Calculated properties

When an antiparallel bilayer of PtSe2 sliding from AbC AcB to AbC BaC stacking (at +2% biaxial strain, sites lettered from the bottom, anions in capitals) is calculated with DFT-LDA (remark: not checked against measurements), the monolayer 2D elastic constant C11 is 72.3 N/m and the monolayer 2D elastic constant C12 is 16.1 N/m.

We ran LAK on r2SCAN geometries on an In atom (bonded to 5 O; to 6 O without the defect; 2.62 Å from the defect) at an O vacancy holding two H (charge 0; as two H on metals; the missing O was bonded to 4 In and 1 Zn; nearest metals Zn at 1.7 Å, In at 2.4 Å, In at 2.6 Å, In at 2.7 Å and In at 2.7 Å) in a-In-Zn-O (cation ratio In:Zn = 5:1) (remark: such values missed their lab check, which had only other elements; a learned potential made the glass) and found that its ¹¹⁵In nuclear quadrupole coupling constant (C_Q) is -163 MHz.

When the reaction Rh(CH3CH(CH2)CH3)F3* → Rh(CH3CH(CH2)CH3)F2* + F* on Al/Rh-terminated RhAl(110) is calculated with RPBE//rev-vdW-DF2, the Ea from the adsorbed reactant is 0.27 eV.

When a surface Zn atom (bonded to 2 O, and to C of the adsorbate; 1.4 Å below the adsorbate-free surface's top heavy atom) beside the adsorbed product of the step AlMe2* → AlMe* + Me* (earlier: AlMe3 monomer dissociates at its bond to Me) on clean a-InGaZnO4 slab (adsorbate coverage of 0.86 per nm²) is calculated with PBEsol ΔSCF on r2SCAN+rVV10 geometries (remark: its lab check passed, but had no case like this; one small patch, and a learned potential made the glass; the product may have lower forms), the Zn 2p3/2 CLS relative to the substrate component is 0.39 eV.

We ran GGA-PBEsol on O diffusion along the Σ5 (310)[001] symmetric tilt grain boundary in bcc Mo (remark: the same calculation in r2SCAN missed its lab check) and found that its substitutional O energy relative to the most stable O site there is 1.30 eV and its energy of the O interstitial relative to the lowest-energy O configuration there is 0.00 eV.

We ran r2SCAN+rVV10 on the reaction Hf(NMe2)3* → Hf(NMe2)2* + NMe2* (further dissociation; following Hf(NMe2)4 → Hf(NMe2)3* + NMe2*; the grafted Hf is bonded to three O of the surface) on bare m-ZrO2(-111) (lateral cell area of 1.33 nm²) and found that its Bader charge of the reacting Zr atom at the transition state is 2.64 e, its Bader charge of the reacting O atom at the transition state is -1.32 e, its Bader charge of the reacting Hf atom at the transition state is 2.53 e and its Bader charge of the reacting N atom at the transition state is -1.22 e.

When a P vacancy (V_P) in InP (charge +2, spin 1/2, about C3v symmetry, nucleus: In with 3 P at 2.51 Å, with the most spin, mean of 3 alike) is calculated with PBEsol on HSE06 geometries (remark: this charge is never the stable one; the isotropic part lacks core polarization), the isotropic part of the ¹¹⁵In hyperfine interaction is 108 MHz and the ¹¹⁵In dipolar hyperfine coupling T (A∥ = A_iso + 2T) is 41.3 MHz.

We ran r2SCAN on r2SCAN+rVV10 geometries on a surface Ni atom (bonded to 4 Si, and to Cl of the adsorbate; 0.2 Å above the adsorbate-free surface's top heavy atom) beside intact adsorbed SiMe3Cl on clean (010)-oriented NiSi surface (Pnma convention, b shorter than a and c) (adsorbate coverage of 0.89 per nm²) (remark: the thin slab distorts; the surface is metastable, as it has a lower form; at best metastable, as a reacted form is lower) and found that its net Bader charge of the nickel atom in the ground state is -0.36 e and its final-state partial charge on Ni from Bader analysis, including the charge of the core hole is 0.02 e.

We ran ωB97M-V//ωB97X-D3(BJ) on the gas-phase dissociative ionization e⁻ + Hf(OMe)2 → Hf(OMe)⁺ + OCH3 + 2 e⁻ (remark: not checked against measurements) and found that its thermochemical onset at 0 K is 11.23 eV.

We ran r2SCAN meta-GGA on t-phase (P42/nmc) Hf0.5Zr0.5O2 with P dopants on 12.5% and compensating vacancies on 3.12% of the cation sublattice (zero stress, one Zr14Hf13P4O64 special quasirandom structure (SQS)) (remark: not checked against measurements; the tetragonal cell is distorted, and is tetragonal only on average) and found that its shortest axis of the pseudocubic unit cell is 5.038 Å, its second-longest pseudocubic lattice parameter is 5.039 Å and its longest edge of the pseudocubic cell is 5.311 Å.

We ran HSE06 on r2SCAN geometries on an O atom (bonded to 2 In and 1 Ga; to 3 In and 1 Ga without the defect; 2.26 Å from the defect) at an O vacancy (charge 0; the missing O was bonded to 3 In and 1 Ga; nearest metals Ga at 1.5 Å, In at 1.8 Å, In at 2.4 Å, In at 3.3 Å and Ga at 3.3 Å) in amorphous In-Ga oxide (In:Ga = 3:1) (remark: such values missed their lab check; a learned potential made the glass) and found that its ¹⁷O C_Q is 4.99 MHz.

When SiMe2Cl2 adsorbed on Si(100)-(2×1), with one OH and one H on each dimer, and every OH on the same side of the row (adsorbed without dissociation, 0.85/nm²) is calculated with r2SCAN+rVV10 (remark: not checked against measurements), the adsorption energy, negative when adsorption is favourable is -0.44 eV.

We ran rev-vdW-DF2 on the N(CH3)3 adsorbate on Ru(0001) (remark: this method missed its lab check) and found that its surface binding energy of the adsorbate, Eb (negative if bound) is -1.30 eV and its E_form (ref. CH4(g), NH3(g), H2(g)) is 1.32 eV.

We ran transition-state theory on rev-vdW-DF2//r2SCAN+rVV10 on H2O adsorbed on a full inhibitor layer of butylphosphonic acid (bound by BuPO3H2 → PC4H10O3* + ½ H2; 5.4 per nm²) on bare (110) face of tungsten (1.48 nm² periodic slab, gas held at 10 Pa) (remark: r2SCAN+rVV10 missed its lab check on layers' densities and losses) and found that its log10 of the equilibrium fractional coverage of the molecular (non-dissociated) precursor state at 250 °C, ignoring its reactions is -12.1.

We ran r2SCAN+rVV10 on tetragonal P42/nmc ZrO2 co-doped with La on 6.25% of cation sites and F on 3.12% of anion sites (zero stress, one Zr30La2O62F2 special quasirandom structure (SQS)) (remark: not checked against measurements) and found that its K_VRH is 187 GPa and its Hill average of the shear modulus, μH is 67 GPa.

When the gas-phase dissociation ZnMe(NHMe)⁺ → ZnMe⁺ + NHMe is calculated with ωB97M-V//ωB97X-D3(BJ) (remark: not checked against measurements), the energy of dissociation at 0 K is 2.65 eV.

We ran r2SCAN meta-GGA on layered hexagonal GaN doped with 16.7 cat% In, held flat (zero stress, one Ga40In8N48 special quasirandom structure (SQS)) (remark: not checked against measurements) and found that its lattice parameter a is 3.368 Å and its lattice parameter c is 4.828 Å.

We ran transition-state theory on r2SCAN+rVV10 on phenylphosphonic acid adsorbed on bare Cu(111) (0.88 nm² cell, gas at 10 Pa) and found that its log10 of the equilibrium fractional coverage of the molecular (non-dissociated) precursor state at 250 °C, ignoring its reactions is -0.6.

We ran r2SCAN meta-GGA on an O vacancy near the interface of HfO2/SiO2 on the Si(110) substrate (0.6 Å into the amorphous SiO2 from interface 2, the first interface of SiO2 with HfO2, at a site bonded to 2 Hf + 1 Si) (remark: one site in one model; shallow levels aren't counted) and found that its most stable defect charge state with the Fermi energy at the top of the silicon valence band is 2 e and its equilibrium charge state at EF = EC in Si is 0.00 e.

We ran r2SCAN meta-GGA on an undercoordinated Si atom with three O neighbours near the interface in model 4 of SiO2 on Si(001) (3.8 Å into the amorphous SiO2 from interface 1, total charge 0, reaction: Si• + H2 → Si-H + H) (remark: one path at one site in one model; only H's modes are counted; the same calculation in HSE06 missed its lab check) and found that its zero-point energy contribution to the forward reaction barrier for hydrogen (¹H) is -0.123 eV, its zero-point energy correction to the forward activation energy, with deuterium is -0.087 eV, its ZPE correction to the reverse activation energy (H) is -0.059 eV, its ZPE(transition state) − ZPE(final state) for deuterium is -0.042 eV, its ΔZPE of reaction for H is -0.064 eV and its zero-point energy contribution to ΔE of reaction, with deuterium is -0.045 eV.

When the reaction C6H6N* + H2 → aniline + H* at a full inhibitor layer of aniline (bound by aniline + OH* → C6H6N* + H2O; 4.2 per nm²) on amorphous HfO2 with 6.7 OH per nm² (1.19 nm² cell, gas at 10 Pa) is calculated with transition-state theory on HSE06-D3(BJ)//r2SCAN+rVV10 (remark: r2SCAN+rVV10 missed its lab check on layers' densities and losses; a lower path may exist; one patch of a glass that a learned potential made; the loss may only thin the layer), the lg(r_net / s⁻¹) per site, competing pathways excluded, T = 150 °C is -11.5, the lg(r_net / s⁻¹) per site, competing pathways excluded, T = 250 °C is -7.9, the lg(r_net / s⁻¹) per site, competing pathways excluded, T = 350 °C is -5.9 and the lg(r_net / s⁻¹) per site, competing pathways excluded, T = 450 °C is -4.7.

We ran DD-PBE0 on HSE06 geometries on C on Al's site next to a vacancy of O in α-Al2O3 (R-3c) (charge 0, spin 1/2, about C1 symmetry) (remark: this charge is never the stable one) and found that its summed spin population Σρ(Al) is 0.06 electrons, its summed spin population Σρ(C) is 0.76 electrons and its summed spin population Σρ(O) is 0.17 electrons.

When the etch step (*NH)(*O)2SiF + HF(g) + H2O(g) → (*O)2SiF2···*NH2 + H2O(g) (HF adding across the Si-N back bond, with H2O as the proton's relay; NH in place of one of the site's O neighbours) on α-cristobalite SiO2(101) with 4.9 Q3 silanols per nm² (A = 1.63 nm² per surface cell) is calculated with transition-state theory on ωB97M-V//r2SCAN+rVV10 (remark: r2SCAN+rVV10 missed its lab check on barriers), the log10 of the unimolecular rate constant in s⁻¹ at 25 °C, adsorbed state to transition state is -4.2, the log10 of the unimolecular rate constant in s⁻¹ at 250 °C, adsorbed state to transition state is 2.5 and the log10 of the unimolecular rate constant in s⁻¹ at 600 °C, adsorbed state to transition state is 6.0.

We ran r2SCAN meta-GGA on V_O in an Mo(110)/a-SiO2/Mo(110) stack with 1.8 extra O atoms per nm² (interface #1, 1.7 Å from the electrode's outermost atomic layer, first shell of 2 Mo and 1 Si, 8.9×10¹³/cm²) (remark: one site in one model; only metastable here) and found that its number of electrons donated to the metal gate by the defect, Bader partitioning is 0.36 and its shortest cross-vacancy Mo-Mo distance is 2.64 Å.

When an N atom (in N2; bonded to N) of reacted N2O (split into N2 (on Ir) and O (on Ir)) on Ir(111) with one fcc-bound O atom per four top-layer Ir atoms (2×2 periodicity) (adsorbate coverage of 0.98 per nm²) is calculated with PBEsol ΔSCF on r2SCAN+rVV10 geometries (remark: other products may be lower), the N 1s binding energy (referenced to the Fermi level, calibrated to one measured line) is 398.99 eV.

We ran RPBE on an Y self-interstitial (Y_i) in YSi (Cmcm, #63) (remark: not checked against measurements) and found that its E_f,eff (300 °C, stoichiometric composition) is 6.42 eV.

We ran PBE0-D3(BJ)/SMD//B3LYP-D4 on aqueous Si-O scission with HF2⁻ as the etching species (Si(OH)F2-OSiH3 cluster for SiO2) (no further explicit waters, etchant at 1 mol/L, associative path) (remark: this method missed its lab check; with so few waters the separated reactants lie too high, so the etchant seems too reactive) and found that its free energy of the pre-reaction complex with respect to the isolated reactants at 25 °C is -5.6 kJ/mol, its first transition-state free energy referenced to the reactants at infinite separation (silicon–fluorine bond formation, 25 °C) is 11.4 kJ/mol, its Gibbs free energy of the intermediate (adduct) relative to the separated reactants at 25 °C is -16.8 kJ/mol, its free energy of the second transition state (Si–O bond breaking and hydrogen transfer) with respect to the isolated reactants at 25 °C is 27.9 kJ/mol and its Gibbs energy ΔG of the post-reactive complex relative to the reactants at infinite separation (25 °C) is -29.4 kJ/mol.

We ran r2SCAN+rVV10 on hydroxylated rutile SnO2(110), with 4.7 terminal OH and 4.7 bridging OH per nm², after adsorbing 3.1 HF per nm² (A = 1.29 nm² per surface cell) (remark: sensitive to the slab's thickness) and found that its total number of ruptured back bonds in the cell is 0.0.

When interstitial H at the (112)[1-10] symmetric tilt grain boundary in C11b MoSi2 (areal solute density 1.22 atoms/nm²) is calculated with r2SCAN meta-GGA, the nearest-neighbor H-Mo distance (shortest) is 1.89 Å, the nearest-neighbor H-Si distance (shortest) is 2.31 Å, the H solute Bader net charge is -0.30 e and the grain boundary expansion relative to the clean boundary, measured along the boundary normal is 0.00 Å.

When an O atom (bonded to 2 In, 1 Ga and 1 Zn; 3.13 Å from the defect) at interstitial H (charge +1; as a hydroxyl; nearest metals In at 2.6 Å, Zn at 2.6 Å, In at 2.6 Å, In at 2.6 Å and In at 2.7 Å) in non-crystalline In–Ga–Zn oxide with [In]:[Ga]:[Zn] = 5:1:3 is calculated with r2SCAN meta-GGA (remark: not checked against measurements; a learned potential made the glass; without the cell's charged background, about 0.2 eV higher per unit of positive charge; with the core hole its sign may differ), the initial-state O 1s binding energy relative to the average for oxygen in the defect-free film is 0.18 eV and the initial-state oxygen 1s core-electron binding energy minus that of the same atom without the defect is 0.10 eV.

We ran HSE06 on r2SCAN geometries on a Zn atom (bonded to 4 O; 3.73 Å from the defect) at an O vacancy (charge +2; the missing O was bonded to 4 Zn; nearest metals Zn at 2.3 Å, Zn at 2.7 Å, Zn at 2.8 Å, Zn at 3.4 Å and Zn at 3.7 Å) in a-Ga-Zn-O (cation ratio Ga:Zn = 1:5) (remark: such values missed their lab check; a learned potential made the glass) and found that its zinc-67 quadrupolar coupling C_Q is 20.6 MHz.

When a Ga atom (neighbours O at 1.89, 1.91, 1.93, 1.93 and 2.01 Å; nearest metal Ga at 2.87 Å; 3.29 Å from the defect) at an O vacancy holding one H (charge 0; as H on metal; the missing O was bonded to 3 Ga; nearest metals Ga at 1.8 Å, Ga at 1.9 Å, Ga at 2.2 Å, Ga at 3.3 Å and In at 3.9 Å) in a-In-Ga-O (cation ratio In:Ga = 1:5) is calculated with r2SCAN meta-GGA (remark: not checked against measurements; a learned potential made the glass; the structure isn't a minimum in HSE06; this method's Ga and In couplings were 30 to 70% too small in two measured radicals; the isotropic part lacks core polarization; this form is never the stable one in HSE06), the isotropic ⁶⁹Ga hyperfine interaction A_iso is 136 MHz, the smallest-magnitude ⁶⁹Ga A-tensor principal value is 131 MHz, the intermediate-magnitude ⁶⁹Ga A-tensor principal component is 132 MHz and the ⁶⁹Ga hyperfine principal value (largest in magnitude) is 145 MHz.